3C-SiC, Ti interstitial defect (Tiᵢ), charge +4, no free-carrier scattering, 1e20 defects/cm³
functional: r2SCAN + T-matrix and Boltzmann transport
remark: this method missed its lab check on dopants that give free carriers; the defect's scattering is probably a little low; may not be converged in the phonon mesh
lattice thermal conductivity κL at 300 K with the defect modeled as a massless force-constant perturbation: 268 W/m-K